Simulation summary

Task: estimate the r2SCAN+rVV10 result for NH2 on alpha-Al2O3(1-102) bearing 4.1 singly coordinated OH and 4.1 bridging OH per nm² (coverage 0.82 per nm², intact).
Answer: shortest N(adsorbate)-Al(surface) bond length 1.95 Å, closest H···O hydrogen-bonding contact, adsorbate N-H as donor 2.10 Å and largest change in N–H bond distance upon adsorption -0.012 Å